Calculated properties

Task: estimate the DFT-r2SCAN result for BaCa2Ga2Al3 [P63/mmc].
Answer: unscreened Drude plasma frequency ħω_p 2.82 eV, lowest of the three principal unscreened plasma energies 2.19 eV, lowest plasmon frequency 11.67 eV, solar absorptance α_s (opaque) 43 %, luminous transmittance T_lum for a 10 nm thin film 22 % and width of the hyperbolic region 0.00 eV

Q: What does DFT-r2SCAN give for Sc3GeSe2 [Immm]?
A: The unscreened Drude plasma frequency ħω_p is 3.95 eV, the lowest of the three principal unscreened plasma energies is 3.79 eV, the lowest plasmon frequency is 17.97 eV, the solar absorptance α_s (opaque) is 59 %, the luminous transmittance T_lum for a 10 nm thin film is 38 % and the width of the hyperbolic region is 0.00 eV.

Q: What does DFT-r2SCAN give for MgTiRhIr [F-43m]?
A: The unscreened Drude plasma frequency ħω_p is 1.72 eV, the lowest plasmon frequency is 16.54 eV, the solar absorptance α_s (opaque) is 42 %, the luminous transmittance T_lum for a 10 nm thin film is 24 % and the average imaginary part of the interband relative permittivity (800–2500 nm) is 55.

Q: What does r2SCAN+rVV10 give for Sn2Sr6NS [Fm-3m]?
A: The unscreened Drude plasma frequency ħω_p is 2.22 eV, the lowest plasmon frequency is 5.44 eV, the solar absorptance α_s (opaque) is 70 %, the luminous transmittance T_lum for a 10 nm thin film is 46 % and the average imaginary part of the interband relative permittivity (800–2500 nm) is 2.7.

Task: estimate the DFT-r2SCAN result for Pt3RhLa2Sb4 [P-4m2].
Answer: unscreened Drude plasma frequency ħω_p 3.54 eV, lowest of the three principal unscreened plasma energies 2.73 eV, lowest plasmon frequency 14.47 eV, solar absorptance α_s (opaque) 46 %, luminous transmittance T_lum for a 10 nm thin film 27 % and width of the hyperbolic region 0.00 eV

Task: estimate the DFT-r2SCAN result for CuPd4Mo [Pmmm].
Answer: unscreened Drude plasma frequency ħω_p 5.13 eV, lowest of the three principal unscreened plasma energies 4.23 eV, lowest plasmon frequency 9.18 eV, plasmonic quality factor −ε_1/ε_2 at 633 nm 0.21, solar absorptance α_s (opaque) 31 % and luminous transmittance T_lum for a 10 nm thin film 11 %

Q: What does DFT-r2SCAN give for Ca4Au [Fdd2]?
A: The unscreened Drude plasma frequency ħω_p is 2.97 eV, the lowest of the three principal unscreened plasma energies is 2.81 eV, the lowest plasmon frequency is 3.97 eV, the optical transparency window width ΔE above the plasmon is 0.00 eV, the plasmonic quality factor −ε_1/ε_2 at 633 nm is 1.9 and the solar absorptance α_s (opaque) is 27 %.

Task: estimate the DFT-r2SCAN result for Ho2Mo2C3 [C2/m].
Answer: unscreened Drude plasma frequency ħω_p 2.62 eV, lowest of the three principal unscreened plasma energies 2.06 eV, lowest plasmon frequency 17.54 eV, solar absorptance α_s (opaque) 52 %, luminous transmittance T_lum for a 10 nm thin film 32 % and width of the hyperbolic region 0.00 eV

Q: What does DFT-r2SCAN give for Al9Y2La [R-3m]?
A: The unscreened Drude plasma frequency ħω_p is 3.53 eV, the lowest of the three principal unscreened plasma energies is 3.21 eV, the lowest plasmon frequency is 14.26 eV, the plasmonic quality factor −ε_1/ε_2 at 633 nm is 0.39, the solar absorptance α_s (opaque) is 32 % and the luminous transmittance T_lum for a 10 nm thin film is 17 %.

Task: estimate the DFT-r2SCAN result for Bi2CuPd8 [C2/m].
Answer: unscreened Drude plasma frequency ħω_p 4.46 eV, lowest of the three principal unscreened plasma energies 4.09 eV, plasmonic quality factor −ε_1/ε_2 at 633 nm 0.42, solar absorptance α_s (opaque) 35 %, luminous transmittance T_lum for a 10 nm thin film 28 % and width of the hyperbolic region 0.00 eV

Q: What does DFT-r2SCAN give for AgPdTi4 [P4/mmm]?
A: The unscreened Drude plasma frequency ħω_p is 3.36 eV, the lowest of the three principal unscreened plasma energies is 3.27 eV, the lowest plasmon frequency is 11.59 eV, the plasmonic quality factor −ε_1/ε_2 at 633 nm is 0.03, the solar absorptance α_s (opaque) is 40 % and the luminous transmittance T_lum for a 10 nm thin film is 16 %.

Q: What does DFT-r2SCAN give for Pt6HfMg5 [Cmmm]?
A: The unscreened Drude plasma frequency ħω_p is 5.44 eV, the lowest of the three principal unscreened plasma energies is 3.77 eV, the lowest plasmon frequency is 16.00 eV, the plasmonic quality factor −ε_1/ε_2 at 633 nm is 0.57, the solar absorptance α_s (opaque) is 33 % and the luminous transmittance T_lum for a 10 nm thin film is 27 %.

Task: estimate the DFT-r2SCAN result for Al6GaAg5 [C2/m].
Answer: unscreened Drude plasma frequency ħω_p 6.64 eV, lowest of the three principal unscreened plasma energies 5.66 eV, lowest plasmon frequency 13.23 eV, plasmonic quality factor −ε_1/ε_2 at 633 nm 1.0, solar absorptance α_s (opaque) 21 % and luminous transmittance T_lum for a 10 nm thin film 19 %

Q: What does DFT-r2SCAN give for Ca2Pt2InGa3 [Cm]?
A: The unscreened Drude plasma frequency ħω_p is 4.92 eV, the lowest of the three principal unscreened plasma energies is 4.07 eV, the lowest plasmon frequency is 13.10 eV, the plasmonic quality factor −ε_1/ε_2 at 633 nm is 0.15, the solar absorptance α_s (opaque) is 40 % and the luminous transmittance T_lum for a 10 nm thin film is 30 %.

Task: estimate the DFT-r2SCAN result for Zn5Ag4La2 [Fmmm].
Answer: unscreened Drude plasma frequency ħω_p 3.82 eV, lowest of the three principal unscreened plasma energies 3.30 eV, lowest plasmon frequency 11.34 eV, plasmonic quality factor −ε_1/ε_2 at 633 nm 0.37, solar absorptance α_s (opaque) 37 % and luminous transmittance T_lum for a 10 nm thin film 28 %

Q: What does DFT-r2SCAN give for CuPd4La2As3 [P-4m2]?
A: The unscreened Drude plasma frequency ħω_p is 3.48 eV, the lowest of the three principal unscreened plasma energies is 1.99 eV, the lowest plasmon frequency is 13.38 eV, the solar absorptance α_s (opaque) is 49 %, the luminous transmittance T_lum for a 10 nm thin film is 32 % and the width of the hyperbolic region is 0.00 eV.

Q: What does DFT-r2SCAN give for Y4Ni3Ge [Pmm2]?
A: The unscreened Drude plasma frequency ħω_p is 2.90 eV, the lowest of the three principal unscreened plasma energies is 1.64 eV, the lowest plasmon frequency is 13.68 eV, the plasmonic quality factor −ε_1/ε_2 at 633 nm is 0.25, the solar absorptance α_s (opaque) is 42 % and the luminous transmittance T_lum for a 10 nm thin film is 27 %.

Q: What does DFT-r2SCAN give for Ta3BC2 [I4/mmm]?
A: The unscreened Drude plasma frequency ħω_p is 6.61 eV, the lowest of the three principal unscreened plasma energies is 6.42 eV, the lowest plasmon frequency is 23.43 eV, the solar absorptance α_s (opaque) is 44 %, the luminous transmittance T_lum for a 10 nm thin film is 40 % and the width of the hyperbolic region is 0.00 eV.

Q: What does DFT-r2SCAN give for InRhNiY [F-43m]?
A: The unscreened Drude plasma frequency ħω_p is 5.01 eV, the lowest plasmon frequency is 13.03 eV, the plasmonic quality factor −ε_1/ε_2 at 633 nm is 0.10, the solar absorptance α_s (opaque) is 41 %, the luminous transmittance T_lum for a 10 nm thin film is 32 % and the average imaginary part of the interband relative permittivity (800–2500 nm) is 28.

Task: estimate the DFT-r2SCAN result for Ga3Cu2Ba [Cmcm].
Answer: unscreened Drude plasma frequency ħω_p 3.10 eV, lowest of the three principal unscreened plasma energies 2.01 eV, lowest plasmon frequency 12.07 eV, plasmonic quality factor −ε_1/ε_2 at 633 nm 0.03, solar absorptance α_s (opaque) 41 % and luminous transmittance T_lum for a 10 nm thin film 18 %

Task: estimate the DFT-r2SCAN result for Hf2IrIn [P4/mmm].
Answer: unscreened Drude plasma frequency ħω_p 3.55 eV, lowest of the three principal unscreened plasma energies 2.85 eV, lowest plasmon frequency 14.16 eV, solar absorptance α_s (opaque) 47 %, luminous transmittance T_lum for a 10 nm thin film 22 % and width of the hyperbolic region 0.00 eV

Task: estimate the DFT-r2SCAN result for PdMn2Ti3 [P4/mmm].
Answer: unscreened Drude plasma frequency ħω_p 3.10 eV, lowest of the three principal unscreened plasma energies 2.59 eV, lowest plasmon frequency 10.37 eV, solar absorptance α_s (opaque) 41 %, luminous transmittance T_lum for a 10 nm thin film 13 % and width of the hyperbolic region 0.00 eV

Q: What does DFT-r2SCAN give for RhRuY2 [P4/mmm]?
A: The unscreened Drude plasma frequency ħω_p is 5.56 eV, the lowest plasmon frequency is 11.47 eV, the plasmonic quality factor −ε_1/ε_2 at 633 nm is 0.22, the solar absorptance α_s (opaque) is 41 %, the luminous transmittance T_lum for a 10 nm thin film is 38 % and the width of the hyperbolic region is 0.00 eV.

Task: estimate the DFT-r2SCAN result for ScMgZnSn [Pmmm].
Answer: unscreened Drude plasma frequency ħω_p 5.14 eV, lowest of the three principal unscreened plasma energies 4.84 eV, lowest plasmon frequency 13.81 eV, solar absorptance α_s (opaque) 41 %, luminous transmittance T_lum for a 10 nm thin film 17 % and width of the hyperbolic region 0.00 eV

Task: estimate the DFT-r2SCAN result for Al5Cu6Mg2 [Pm-3].
Answer: unscreened Drude plasma frequency ħω_p 4.25 eV, lowest plasmon frequency 15.95 eV, solar absorptance α_s (opaque) 33 %, luminous transmittance T_lum for a 10 nm thin film 13 % and average imaginary part of the interband relative permittivity (800–2500 nm) 48

Q: What does DFT-r2SCAN give for In2MgY3 [Cmmm]?
A: The unscreened Drude plasma frequency ħω_p is 3.03 eV, the lowest of the three principal unscreened plasma energies is 2.22 eV, the lowest plasmon frequency is 12.25 eV, the plasmonic quality factor −ε_1/ε_2 at 633 nm is 0.06, the solar absorptance α_s (opaque) is 44 % and the luminous transmittance T_lum for a 10 nm thin film is 20 %.

Q: What does DFT-r2SCAN give for CuMgSr [Immm]?
A: The unscreened Drude plasma frequency ħω_p is 4.00 eV, the lowest of the three principal unscreened plasma energies is 3.19 eV, the lowest plasmon frequency is 9.46 eV, the plasmonic quality factor −ε_1/ε_2 at 633 nm is 0.83, the solar absorptance α_s (opaque) is 29 % and the luminous transmittance T_lum for a 10 nm thin film is 37 %.

Q: What does DFT-r2SCAN give for GaAu4Ag3 [Immm]?
A: The unscreened Drude plasma frequency ħω_p is 7.41 eV, the lowest of the three principal unscreened plasma energies is 7.01 eV, the plasmonic quality factor −ε_1/ε_2 at 633 nm is 2.2, the solar absorptance α_s (opaque) is 21 %, the luminous transmittance T_lum for a 10 nm thin film is 43 % and the width of the hyperbolic region is 0.00 eV.

Task: estimate the DFT-r2SCAN result for Al2Pd8Sc [Immm].
Answer: unscreened Drude plasma frequency ħω_p 4.18 eV, lowest of the three principal unscreened plasma energies 3.72 eV, plasmonic quality factor −ε_1/ε_2 at 633 nm 0.13, solar absorptance α_s (opaque) 40 %, luminous transmittance T_lum for a 10 nm thin film 23 % and width of the hyperbolic region 0.00 eV

Task: estimate the DFT-r2SCAN result for V3B3C [Cmcm].
Answer: unscreened Drude plasma frequency ħω_p 3.63 eV, lowest of the three principal unscreened plasma energies 2.20 eV, plasmonic quality factor −ε_1/ε_2 at 633 nm 0.00, solar absorptance α_s (opaque) 41 %, luminous transmittance T_lum for a 10 nm thin film 20 % and width of the hyperbolic region 0.00 eV

Q: What does DFT-r2SCAN give for La3Mg3Pd2Au [P-62m]?
A: The unscreened Drude plasma frequency ħω_p is 3.30 eV, the lowest of the three principal unscreened plasma energies is 2.73 eV, the lowest plasmon frequency is 10.37 eV, the plasmonic quality factor −ε_1/ε_2 at 633 nm is 0.67, the solar absorptance α_s (opaque) is 38 % and the luminous transmittance T_lum for a 10 nm thin film is 34 %.

Task: estimate the DFT-r2SCAN result for In4CuRh3 [I4/mmm].
Answer: unscreened Drude plasma frequency ħω_p 4.78 eV, lowest of the three principal unscreened plasma energies 4.62 eV, lowest plasmon frequency 12.46 eV, plasmonic quality factor −ε_1/ε_2 at 633 nm 0.19, solar absorptance α_s (opaque) 43 % and luminous transmittance T_lum for a 10 nm thin film 39 %